Calculated properties

Calculations on P trapped at a vacancy of Co in CoAl in Pm-3m (P next to 8 Al and 6 Co) with r2SCAN+rVV10 on rescaled r2SCAN geometries (remark: not checked against measurements; run without spin, though r2SCAN would give the crystal moments; the small cell strains the interstitial, raising its energy) yield an E$_b$ of interstitial P to the vacancy (no ZPE, E$_b$ > 0 for attraction) of 4.77 eV and a zero-point-corrected vacancy binding energy E$_{bind}$ of interstitial P (ZPE from r2SCAN, positive when binding is favorable) of 4.81 eV. With PBE0-D3(BJ)//ωB97X-D3(BJ), we obtain for the prereaction complex for gas-phase formation of Ta(CH$_3$O)$_3$I$_2$ and HI from Ta(CH$_3$O)$_2$I$_3$ and CH$_3$OH by protonolysis (2S+1 = 1) (remark: not checked against measurements) a ΔH_298 with respect to the isolated reactants of -69.5 kJ/mol. Calculations on an O atom (bonded to 3 Ga and 1 Zn; to 2 Ga and 1 Zn without the defect; 2.94 Å from the defect) at an O vacancy with one H 2.5 Å away (charge -1; as H on metal; the missing O was bonded to 2 Ga and 1 Zn; the metals nearest to the vacant site are Ga at 1.4 Å, Zn at 1.6 Å, Ga at 2.9 Å, Ga at 3.4 Å and Zn at 3.4 Å) in amorphous oxide with a metal composition of In:Ga:Zn = 2:3:1 with HSE06 on r2SCAN geometries (remark: such values missed their lab check; a learned potential made the glass; metals trap two of the electrons, and in HSE06 such forms are almost never as stable as charge +1) yield a ¹⁷O NMR quadrupolar coupling parameter C_Q of 2.14 MHz. Calculations on the reaction TaCl5* → TaCl4* + Cl* on Al-terminated Al3Ta(110) precovered with 17.2 Al per nm² (1.4 nm² cell) with harmonic transition-state theory on optB88-vdW//rev-vdW-DF2 (remark: the same calculation in rev-vdW-DF2 missed its lab check on clean surfaces' barriers; an adsorbed state may be short-lived; no saddle was found on the path; may be too fast, as any rise to the separated fragments isn't counted) yield a log10 of the rate constant of the forward reaction in s⁻¹ at 200 °C of 11.8, a log10 of the rate constant of the forward reaction in s⁻¹ at 300 °C of 12.1 and a log10 of the rate constant of the forward reaction in s⁻¹ at 400 °C of 12.3.